glassy InGaZnO4, In atom (neighbours O at 2.05, 2.08, 2.14, 2.14 and 2.21 Å; nearest metal Ga at 2.93 Å), quenched sample no. 4, free of defects
functional: HSE06 ΔSCF on r²SCAN geometries
remark: not checked against measurements; a learned potential made the glass
In 3d chemical shift in binding energy, referenced to the average of all In sites in the defect-free film: -0.38 eV